Calculated properties

pristine Co(0001), surface Co atom (bonded to H and 9 Co; level with the adsorbate-free surface's top heavy atom; one of 2 alike) beside reacted SiHMe3 (split into C3H9Si (on Co) and H (on Co)), coverage = 1.19/nm2 by r2SCAN ΔSCF on r2SCAN+rVV10 geometries (remark: its lab check passed, but had no case like this; its calibration, in a metal, may not carry over; other products may be lower; about the mean of a spin-split line) → Co 2p3/2 BE (vs. E_F, one-point calibration to experiment) 778.33 eV